{"formula": "orthorhombic MgPbS2", "sg": "Pmmn, #59", "case": "+2% uniaxial strain along [100]", "xc": "GW (G0W0 from PBE)", "computed energy band gap [eV]": 1.79}
{"formula": "tetragonal TaTiAl2", "sg": "I4/mmm, #139", "xc": "PET-OMat-S (machine-learned potential)", "arithmetic mean of the Voigt and Reuss shear moduli [GPa]": 71.11, "polycrystalline Young's modulus (Hill) [GPa]": 181.8, "elastic stiffness constant C11 [GPa]": 180.0, "elastic stiffness constant C12 [GPa]": 129.9, "elastic stiffness constant C13 [GPa]": 103.9, "elastic stiffness constant C33 [GPa]": 196.0}
{"formula": "ZrGe3O8", "sg": "C222", "xc": "PET-OMat-S (machine-learned potential)", "volume [Å^3/atom]": 11.8}
{"formula": "orthorhombic sodium nickel oxide", "sg": "Cmcm, #63", "case": "spins ferromagnetic", "xc": "GGA-PBEsol", "remark": "doubtful", "b lattice parameter [Å]": 5.314}